trigonal Ni9Ga3B2C [P-3m1, No. 164]; hybrid DFT (HSE06) (remark: doubtful: the cell and its end members may not have kept one structure); ΔH_mix relative to Ni3GaC (Pm-3m) and Ni3GaB (Pm-3m) 4.144 meV atom⁻¹